When the elementary step MoOCl* + * → MoCl* + O* on Mo(111) is calculated with optB88-vdW//rev-vdW-DF2 (remark: this method puts whole depositions too far uphill), the surface reaction energy ΔE, each adsorbate in its own cell is 0.14 eV. We ran optB88-vdW//r2SCAN+rVV10 on the reaction Ru(EtCp)(NC4H4) → C11H12NRu* + H* (by C-H scission; Ru(EtCp)(NC4H4) = (ethylcyclopentadienyl)(pyrrolyl)ruthenium) on Cu2O(100) surface bearing 5.6 bridging OH groups per nm², representing the native oxide of copper (1.43 nm² cell) (remark: not checked against measurements) and found that its reaction energy before product desorption, relative to the separated reactants is -0.49 eV. We ran rev-vdW-DF2 on the reaction AlH(hfac)* → Al(hfac)* + H* on Rh(111) (hfac: hexafluoroacetylacetonate) (remark: this method puts whole depositions too far uphill) and found that its surface reaction energy ΔE, each adsorbate in its own cell is -0.02 eV. When the etch step *RuO2 + *F → RuO2F(g) (the Ru is an adatom, and takes F from the terrace) on Ru(0001) with a terrace F coverage of 4.0 nm⁻² (1.01 nm² cell) is calculated with r2SCAN+rVV10 (remark: not checked against measurements; the open-shell product is less sure), the net reaction energy after product desorption is 4.68 eV and the energy to desorb the gaseous product from its lowest-energy adsorbed form found is 4.97 eV.